compound & space group & method & result \\
\hline
trigonal TiV$_2$SSe$_5$ & No. 156 & r2SCAN+rVV10 & near-Fermi-level density of states (DOS, window half-width ≈ 0.2 eV) 0.439 states/eV per atom; electron spin polarization in an energy window around E$_F$ 71.38 %; largest local spin magnetic moment μ$_{spin}$ 1.338 μB \\
rhombohedral Mg$_3$Sc$_2$O$_6$ & No. 160 & SevenNet-l3i5 (machine-learned potential) & bulk elastic modulus 134 GPa \\